At the rev-vdW-DF2 level, sliding parallel WSi2N4 bilayer, from AbBcBbA BcCaCcB to AbBcBbA CaAbAaC stacking (εxx = εyy = -4%, atomic planes listed from the bottom, A/B/C for anions and a/b/c for cations) (remark: not checked against measurements; this method probably binds layers somewhat too strongly) shows an interlayer binding energy of 23.59 meV/Å², an interlayer sliding barrier of 8.43 meV per unit cell and a sliding energy barrier per unit area of 1.248 meV/Å².
According to optB86b-vdW, 4-layer InSe with AbbA CaaC AccA CbbC stacking (stacking notation starts at the bottom, capitals mark anions) (remark: not checked against measurements; sensitive to the choice of valence shells) has a layer-layer binding energy per vdW interface of 18.72 meV/Å².
At the r2SCAN+rVV10 level, a 5-layer stack of H-MoTe2 in AbA BcB CaC BcB AbA stacking (stacking notation starts at the bottom, capitals mark anions) (remark: not checked against measurements) shows a layer-layer binding energy per vdW interface of 21.65 meV/Å², an electrostatic potential offset between vacuum plateaus (top minus bottom) of 0.0 mV and a 2D polarization Pz (+z upward, normal to the layers) of 0.000 pC/m.
At the optB86b-vdW level, a stack of α-In2Se3 (fourfold side down), α-In2Se3 (fourfold side down) and α-In2Se3 (fourfold side up) (bottom to top) in AbBcA CbBaC AcBbA stacking (stacking notation starts at the bottom, capitals mark anions) (remark: not checked against measurements; rough, as the gap is nearly or fully closed; sensitive to the choice of valence shells) shows a layer-layer binding energy per vdW interface of 19.71 meV/Å².
At the rev-vdW-DF2 level, Ga2Te3 bilayer (α-In2Se3 type) with the upper layer fourfold side down on the lower layer fourfold side up, sliding from AcBbA BcCaB to AcBbA CaAbC (stacking notation starts at the bottom, capitals mark anions) (remark: not checked against measurements; rough, as the gap is nearly or fully closed; a layer's own planes slip at some shifts, so it may keep its form only by symmetry; sensitive to the choice of valence shells) shows an interlayer binding energy of 16.30 meV/Å².
At the rev-vdW-DF2 level, a 5-layer MoS2 stack with stacking sequence AbA BaB CbC BaB AbA from bottom to top (stacking notation starts at the bottom, capitals mark anions) (remark: not checked against measurements; this method probably binds layers somewhat too strongly) shows a layer-layer binding energy per vdW interface of 22.72 meV/Å².
According to rev-vdW-DF2, a 5-layer stack of WSe2 in AbA BcB AbA BaB AbA stacking (sites lettered from the bottom, anions in capitals) (remark: not checked against measurements; sensitive to the choice of valence shells) has a layer-layer binding energy per vdW interface of 22.79 meV/Å².
At the optB86b-vdW level, a bilayer of H-MoSeTe (Se-Mo-Te from the bottom) on H-MoSeTe (Te-Mo-Se from the bottom) sliding from AbA BaB to AbA CbC stacking (stacking notation starts at the bottom, capitals mark anions) (remark: not checked against measurements; sensitive to the choice of valence shells) shows an interlayer adhesion energy in AbA BaB stacking of 25.08 meV/Å², an activation barrier Ea for lateral sliding from the AbA BaB stacking order of 20.88 meV per unit cell, an area-normalised barrier to interlayer sliding from AbA BaB stacking of 2.079 meV/Å², an interlayer sliding barrier starting from AbA CbC stacking of 12.38 meV per unit cell and an interlayer τ_max (sliding from AbA BaB) of 470 MPa.
At the r2SCAN+rVV10 level, a PtSSe (Se-Pt-S from the bottom) on PtS2 bilayer sliding from AbC AbC to AbC BcA stacking (stacking order: bottom → top, anions: uppercase, in-plane lattices: strained to match) (remark: not checked against measurements) shows an AbC AbC stacking interlayer binding energy of 19.22 meV/Å², a sliding barrier out of AbC AbC stacking of 23.68 meV per unit cell, an interlayer sliding barrier per area (AbC AbC start) of 2.152 meV/Å², an interlayer sliding barrier out of the AbC BcA stacking of 14.24 meV per unit cell and a max. interlayer shear stress τ_max leaving AbC AbC stacking order of 544 MPa.
At the LDA level, 4L GaS (stacking sequence AbbA CaaC BccB CbbC, from the bottom) (stacking notation starts at the bottom, capitals mark anions) (remark: not checked against measurements; the LDA lacks long-range dispersion) shows a layer-layer binding energy per vdW interface of 8.46 meV/Å².
According to rev-vdW-DF2, a bilayer of GaSe-type GaInS2 (S-Ga-In-S from the bottom) sliding from AbbA BccB to AbbA CaaC stacking (sites lettered from the bottom, anions in capitals) (remark: not checked against measurements; this method probably binds layers somewhat too strongly) has an interlayer binding energy (in AbbA BccB stacking) of 16.00 meV/Å², a sliding barrier (out of AbbA BccB stacking) of 17.86 meV per unit cell, a sliding barrier per area (out of AbbA BccB stacking) of 1.479 meV/Å² and a sliding barrier (out of AbbA CaaC stacking) of 13.87 meV per unit cell.
According to optB86b-vdW, a bilayer of GaSe-type Ga2SeTe (Se-Ga-Ga-Te from the bottom) on ZrSe2 sliding from AbC AbbA to AbC BccB stacking (stacking order: bottom → top, anions: uppercase, in-plane lattices: strained to match) (remark: not checked against measurements; rough, as the gap is nearly or fully closed; sensitive to the choice of valence shells) has an interlayer binding energy (in AbC AbbA stacking) of 20.79 meV/Å², a per-cell sliding energy barrier out of AbC AbbA stacking of 30.16 meV per unit cell, an areal sliding barrier from AbC AbbA stacking of 2.352 meV/Å², an E_barrier for interlayer sliding out of AbC BccB stacking of 6.23 meV per unit cell and a peak interlayer shear stress (out of AbC AbbA stacking) of 455 MPa.